## BaEu2Zr2Te7 (Cccm)
PBE+U results
calculated k-mesh bandgap (can be wider than the actual bandgap, values under 0.1 eV given as 0): 0.00 eV

## CaCoF$_5$ (C2/c, no. 15)
r2SCAN results
calculated k-mesh bandgap (can be wider than the actual bandgap, values under 0.1 eV given as 0): 1.32 eV

## Nd$_3$Fe$_2$Ga$_2$ (Pnma, no. 62)
PBE results
remark: 4f levels left out
calculated k-mesh bandgap (can be wider than the actual bandgap, values under 0.1 eV given as 0): 0.00 eV

## Y$_3$Cr$_{13}$B$_2$ (P6/mmm, no. 191)
PBE results
calculated k-mesh bandgap (can be wider than the actual bandgap, values under 0.1 eV given as 0): 0.00 eV

## Rb4MgCo3F12 (Im-3m)
PBE+U results
calculated k-mesh bandgap (can be wider than the actual bandgap, values under 0.1 eV given as 0): 2.98 eV

## TmNiSn (Pnma, no. 62)
PBE results
remark: 4f levels left out
calculated k-mesh bandgap (can be wider than the actual bandgap, values under 0.1 eV given as 0): 0.00 eV

## Ni$_2$Ga$_2$O$_5$ (P6$_3$/mmc, no. 194)
PBE+U results
calculated k-mesh bandgap (can be wider than the actual bandgap, values under 0.1 eV given as 0): 0.00 eV

## Cu$_2$V$_4$O$_9$ (P$\bar{3}$c1, no. 165)
r2SCAN results
calculated k-mesh bandgap (can be wider than the actual bandgap, values under 0.1 eV given as 0): 0.00 eV